Simulation summary

## HfO2 [Pca21], In on Hf's site, charge 0, spin 1/2, about C1 symmetry, nucleus: Hf with 7 O at 2.04 to 2.22 Å, 2.04 Å from the atom with the most spin
PBEsol on HSE06 geometries results
remark: a lower, rearranged state exists; the electron may be partly the host's own; the isotropic part lacks core polarization
isotropic hyperfine coupling constant of ¹⁷⁷Hf: -18.3 MHz
dipolar ¹⁷⁷Hf hyperfine coupling constant T (A∥ = a_iso + 2T): 0.30 MHz